compound  symmetry  system  functional  remark  result
wurtzite MgO  P63mc  In substituting for Mg, 1 in 18  PBEsol  -  substitution energy 3.93 eV
LaAuGe  P63mc  Al at the Ge position, x_Al = 12.5%  r²SCAN  -  lattice constant a 4.500 Å; lattice constant c 8.171 Å; mean distance from the doped site to its 3 nearest neighbours 2.553 Å; change in volume per atom 0.148 %
Cu2TlSe2  I4/mmm  (100) surface, 7.6 Å slab  r2SCAN+SOC  doubtful: it includes the strain energy of another functional's geometry  surface energy 0.40 J/m²
ZnHgSSe  P3m1  (11-20) surface, 6.2 Å slab  PBE  -  surface energy 0.21 J/m²
MoAsF  R3m  -  PBE+D3(BJ)  -  volume 16.0 Å³ per atom
TiCl3  -  Fe at the Ti position in a sheet, substitution level 1/8  PBE  -  lattice constant a 6.113 Å; height between the outermost atoms 2.822 Å; mean distance from the doped site to its 6 nearest neighbours 2.452 Å; change in area per atom 0.783 %
K2PtCl4  P4/mmm  neutral K vacancy defect, 28 atoms per supercell  WC  -  net spin moment of the cell 0.987 μB; largest spin moment on one atom 0.141 μB
CdI2-type FeBr2  P-3m1  2D slab, 5L  rev-vdW-DF2  -  magnetic moment 1.33 μB per atom